Simulation summary

Calculations on Co2SrGe2 [I4/mmm] (on the lattice of SrRu2Ge2) with PBEsol+SOC yield an average DOS within approximately ±0.2 eV of the Fermi level of 0.642 states/eV per atom, a largest on-site spin moment of 0.633 Bohr magnetons and a maximum on-site orbital magnetic moment (absolute value) of 0.035 Bohr magnetons.
Calculations on BiBa2O6 [Fm-3m] with LDA (remark: doubtful: a missing or small moment may come from starting with too little spin, or none) yield an average DOS within approximately ±0.2 eV of the Fermi level of 1.483 states/eV per atom.
With rev-vdW-DF2, we obtain for ordered Ta0.5Nb0.5V2 [F-43m] an average DOS within approximately ±0.2 eV of the Fermi level of 1.538 states/eV per atom.
With PBEsol, we obtain for HfSc2N [Immm] an average DOS within approximately ±0.2 eV of the Fermi level of 0.812 states/eV per atom and a ⟨v_F⟩ of 2.843 10⁵ m/s.
Calculations on ordered Ta0.5Nb0.5W0.5Mo0.5 [I4/mmm] (-1% biaxial strain in the (001) plane) with PBEsol yield an average DOS within approximately ±0.2 eV of the Fermi level of 0.591 states/eV per atom, a ΔE vs. the undeformed cell of 4.763 meV atom⁻¹ and a ⟨σ_∥⟩ (tension positive) of -4.494 GPa.
Calculations on ZnFr2F5 [P4/mmm] (+2% uniaxial strain along [110]) with HSE06 (remark: doubtful: the average over energy may be far from the value at the Fermi level itself, and can even change the other way) yield an average DOS within approximately ±0.2 eV of the Fermi level of 0.709 states/eV per atom.
With HSE06, we obtain for PdAgO2 [P63/mmc] an average DOS within approximately ±0.2 eV of the Fermi level of 0.583 states/eV per atom.
With HISS, we obtain for Mn7Pd [Fm-3m] an average DOS within approximately ±0.2 eV of the Fermi level of 0.520 states/eV per atom, an electron spin polarization in an energy window around E_F of -54.03 % and a largest on-site spin moment of 4.503 Bohr magnetons.
With r2SCAN, we obtain for Ta2Ti2Ir3Rh [Fmmm] an average DOS within approximately ±0.2 eV of the Fermi level of 0.887 states/eV per atom.
Calculations on CuInTe2 [R3m] with TPSS yield an average DOS within approximately ±0.2 eV of the Fermi level of 0.124 states/eV per atom.
With HSE06, we obtain for InNiCoMn [F-43m] an average DOS within approximately ±0.2 eV of the Fermi level of 0.392 states/eV per atom, an electron spin polarization in an energy window around E_F of -29.36 %, a VRH shear modulus G of 64.81 GPa, a VRH Young's modulus of 162.2 GPa, an elastic stiffness constant C11 of 158.8 GPa and an elastic stiffness constant C12 of 83.93 GPa.
With r2SCAN, we obtain for ordered In0.5Al0.5P0.25Sb0.75 [R3m] (-3% biaxial strain in the (0001) plane, other dimensions held) an average DOS within approximately ±0.2 eV of the Fermi level of 0.031 states/eV per atom, a ΔE vs. the undeformed cell of 22.35 meV atom⁻¹ and a ⟨σ_∥⟩ (tension positive) of -4.277 GPa.
With r2SCAN+D3(BJ), we obtain for LaCa2P2 [R-3m] an average DOS within approximately ±0.2 eV of the Fermi level of 0.269 states/eV per atom.
Calculations on Co3Ga2Ge [Cmmm] (+2.4% shear strain between [100] and [001]) with PBEsol yield an average DOS within approximately ±0.2 eV of the Fermi level of 0.487 states/eV per atom, an electron spin polarization in an energy window around E_F of 37.56 %, a largest on-site spin moment of 0.534 Bohr magnetons, a ΔE vs. the undeformed cell of 1.859 meV atom⁻¹ and a shear stress of 2.138 GPa.
With r2SCAN, we obtain for Zn4ScCa [Pmmm] (+2% biaxial strain in the (001) plane, other dimensions held) an average DOS within approximately ±0.2 eV of the Fermi level of 0.541 states/eV per atom, a ΔE vs. the undeformed cell of 6.896 meV atom⁻¹ and a ⟨σ_∥⟩ (tension positive) of 2.783 GPa.
With WC, we obtain for In5Sr [F-43m] (remark: doubtful) an average DOS within approximately ±0.2 eV of the Fermi level of 0.502 states/eV per atom.